Simulation summary

Calculations on the reaction O-[C5H13O2Si]* + MoO2Cl2 → O-MoOCl2(O[C5H13O2Si])* at a full inhibitor layer of trimethoxy(propyl)silane (bound by Si(nPr)(OMe)3 + H* → SiC5H13O2* + CH4O; 2.0 per nm²), less one molecule per cell, on amorphous TiO₂ with 4.1 OH per 100 Å² of surface (1.46 nm² surface unit cell) with HSE06-D3(BJ)//r2SCAN+rVV10 (remark: not checked against measurements; from a constrained structure, not a true saddle; one patch of a glass that a learned potential made) yield a transition-state energy referenced to the reactants at infinite separation of -0.28 eV and a surface reaction barrier starting from the adsorbed state of 1.19 eV. Calculations on the reaction O-H* + WF6 → O-WF5* + HF at a full inhibitor layer of acetic acid (bound by AcOH + OH* → C2H3O2* + H2O; 5.4 per nm²), less one molecule per cell, on amorphous Al2O3 with 7.2 OH per nm² (1.11 nm² cell) with HSE06-D3(BJ)//r2SCAN+rVV10 (remark: not checked against measurements; one patch of a glass that a learned potential made; the reference layer relaxed to a lower form; the slab has a lower form) yield a transition-state energy referenced to the reactants at infinite separation of 1.28 eV, a surface reaction barrier starting from the adsorbed state of 1.86 eV, a transition-state destabilization by the inhibitor (positive if raised), inhibited minus uninhibited surface at their respective best sites of 1.98 eV, an energy of the adsorbed products relative to the separated reactants of 0.69 eV and a reaction energy to the fully separated products, referenced to the separated reactants of 0.21 eV. With optB88-vdW//r2SCAN+rVV10, we obtain for the reaction [C2H5O]* + Ru(EtCp)2 → EtCp* + [C2H5O]Ru(EtCp) (Ru(EtCp)2 = bis(ethylcyclopentadienyl)ruthenium) at a full inhibitor layer of ethanol (bound by EtOH + OH* → C2H5O* + H2O; 4.5 per nm²), less one molecule per cell, on hydroxylated monoclinic ZrO₂(1̄11) facet bearing 4.5 bridging OH groups per square nanometer (1.33 nm² surface unit cell) (remark: not checked against measurements; a higher saddle may lie on the way; from a constrained structure, not a true saddle; the constraint may raise the top) a transition-state energy referenced to the reactants at infinite separation of 2.74 eV and a surface reaction barrier starting from the adsorbed state of 3.80 eV. Calculations on the reaction Hf(NMe2)4 → HfC8H24N4(H)* (in which the surface's O-H bond parts, with what it took from the surface in brackets; Hf(NMe2)4 = tetrakis(dimethylamido)hafnium) at a full inhibitor layer of hexafluoroacetylacetone (enol) (bound by Hhfac + OH* → C5HO2F6* + H2O; 2.5 per nm²) on amorphous HfO₂ with 6.7 OH per 100 Å² of surface (1.19 nm² surface unit cell) with r2SCAN+rVV10 (remark: not checked against measurements; an unconfirmed saddle; one patch of a glass that a learned potential made) yield a transition-state energy referenced to the reactants at infinite separation of 0.02 eV, a surface reaction barrier starting from the adsorbed state of 0.69 eV and a transition-state destabilization by the inhibitor (positive if raised), inhibited minus uninhibited surface at their respective best sites of 2.47 eV. Calculations on the reaction O-H* + HfCl4 → O-HfCl3* + HCl at a full inhibitor layer of 2,2,6,6-tetramethyl-3,5-heptanedione (enol) (bound by Hthd + OH* → C11H19O2* + H2O; 1.4 per nm²), less one molecule per cell, on amorphous SiO₂ with 4.1 OH per 100 Å² of surface (1.45 nm² surface unit cell) with optB88-vdW//r2SCAN+rVV10 (remark: not checked against measurements; one patch of a glass that a learned potential made; the slab has a lower form) yield a transition-state energy referenced to the reactants at infinite separation of -1.04 eV, a surface reaction barrier starting from the adsorbed state of 0.44 eV, a transition-state destabilization by the inhibitor (positive if raised), inhibited minus uninhibited surface at their respective best sites of -0.35 eV, an energy of the adsorbed products relative to the separated reactants of -1.16 eV and a reaction energy to the fully separated products, referenced to the separated reactants of -0.73 eV. With r2SCAN+rVV10, we obtain for the reaction Ru(EtCp)2 → C14H17Ru* + H* (by C-H scission; Ru(EtCp)2 = bis(ethylcyclopentadienyl)ruthenium) at a full inhibitor layer of ethanethiol (bound by EtSH → C2H5S* + ½ H2; 6.3 per nm²), less one molecule per cell, on clean (0001) facet of Ru (1.57 nm² surface unit cell) (remark: not checked against measurements; an unconfirmed saddle) a transition-state energy referenced to the reactants at infinite separation of 0.48 eV, a surface reaction barrier starting from the adsorbed state of 1.13 eV and a transition-state destabilization by the inhibitor (positive if raised), inhibited minus uninhibited surface at their respective best sites of 2.77 eV. With rev-vdW-DF2//r2SCAN+rVV10, we obtain for the reaction MoCp2H2 → MoH(C5H5)2* + H* (MoCp2H2 = bis(cyclopentadienyl)dihydridomolybdenum) at a full inhibitor layer of aniline (bound by aniline → C6H6N* + ½ H2; 2.0 per nm²), less one molecule per cell, on bare W(110) (1.48 nm² cell) (remark: not checked against measurements; an unconfirmed saddle) a transition-state energy referenced to the reactants at infinite separation of -4.11 eV, a surface reaction barrier starting from the adsorbed state of 0.04 eV and a transition-state destabilization by the inhibitor (positive if raised), inhibited minus uninhibited surface at their respective best sites of 0.36 eV. With r2SCAN+rVV10, we obtain for the reaction [C5H7O2]* + HfCl4 → Cl* + [C5H7O2]HfCl3 at a full inhibitor layer of acetylacetone (enol) (bound by Hacac + NH2* → C5H7O2* + NH3; 3.4 per nm²) on amorphous Si₃N₄ film surface with NH₂ and NH site densities of 4.3 and 4.3 nm⁻², respectively (1.16 nm² surface unit cell) (remark: not checked against measurements; its edge-sharing tetrahedra may be unusually reactive; one patch of a glass that a learned potential made; the slab has a lower form) a transition-state energy referenced to the reactants at infinite separation of 1.73 eV, a surface reaction barrier starting from the adsorbed state of 3.20 eV, an energy of the adsorbed products relative to the separated reactants of -1.87 eV and a reaction energy to the fully separated products, referenced to the separated reactants of -0.54 eV. Calculations on the reaction Ru(tmm)(CO)3 → Ru(tmm)(CO)2* + CO (Ru(tmm)(CO)3 = tricarbonyl(trimethylenemethane)ruthenium) at a full inhibitor layer of bis(dimethylamino)dimethylsilane (bound by SiMe2(NMe2)2 + H* → SiC4H12N* + C2H7N; 3.1 per nm²), less one molecule per cell, on amorphous Ta₂O₅ with 4.7 OH per 100 Å² of surface (1.27 nm² surface unit cell) with optB88-vdW//r2SCAN+rVV10 (remark: not checked against measurements; one patch of a glass that a learned potential made; other bonds change too; the slab has a lower form) yield a transition-state energy referenced to the reactants at infinite separation of 1.02 eV, a surface reaction barrier starting from the adsorbed state of 1.71 eV, a transition-state destabilization by the inhibitor (positive if raised), inhibited minus uninhibited surface at their respective best sites of 0.47 eV, an energy of the adsorbed products relative to the separated reactants of 0.69 eV and a reaction energy to the fully separated products, referenced to the separated reactants of 0.92 eV. Calculations on the reaction [C6H4N3]* + Hf(NMe2)4 → NMe2* + [C6H4N3]Hf(NMe2)3* (Hf(NMe2)4 = tetrakis(dimethylamido)hafnium) at a full inhibitor layer of benzotriazole (bound by benzotriazole → C6H4N3* + ½ H2; 4.7 per nm²) on clean (111) facet of Cu (1.48 nm² surface unit cell) with optB88-vdW//r2SCAN+rVV10 (remark: not checked against measurements; a structure isn't fully relaxed; from a constrained structure, not a true saddle) yield a transition-state energy referenced to the reactants at infinite separation of 4.41 eV and a surface reaction barrier starting from the adsorbed state of 5.29 eV. Calculations on the reaction HfCl4 → HfCl3* + Cl* at a full inhibitor layer of acetylacetone (enol) (bound by Hacac → C5H7O2* + ½ H2; 3.4 per nm²) on bare TiN(100) slab (1.78 nm² surface unit cell) with rev-vdW-DF2//r2SCAN+rVV10 (remark: not checked against measurements; from a constrained structure, not a true saddle) yield a transition-state energy referenced to the reactants at infinite separation of 0.64 eV, a surface reaction barrier starting from the adsorbed state of 0.97 eV and a transition-state destabilization by the inhibitor (positive if raised), inhibited minus uninhibited surface at their respective best sites of 2.31 eV. With r2SCAN on r2SCAN+rVV10 geometries, we obtain for the reaction Si-N + HCl → Si-Cl + H-N of one molecule with one Si-N bond in amorphous SiOCN with 11 at.% H (Si₄₀O₄₀N₁₈C₁₀H₁₄ model) (min. found across such bonds) (remark: barely checked against measurements; the glass is a bond-switching model; probably about 0.2 eV too low, to judge by coupled cluster on molecules; the attacked bond doesn't fully break) an E(TS) − E(free molecule) − E(empty glass) of -0.22 eV. Calculations on the reaction Si-H + H2 → Si-H + H2 of one molecule with one Si-H bond in silicon (amorphous, hydrogenated, 10 at.% H, cell formula H₁₂Si₁₀₈) (one typical site, bond length 1.5 Å, first shell of attacked Si: H 1.50 Å, Si 2.38 Å, Si 2.39 Å, Si 2.41 Å, first shell of leaving H: 1 Si) with r2SCAN on r2SCAN+rVV10 geometries (remark: barely checked against measurements; a learned potential made the glass; other bonds change too; some cells of the glass have a lower form; probably about 0.2 eV too low, to judge by coupled cluster on molecules) yield an E(TS) − E(free molecule) − E(empty glass) of 2.57 eV.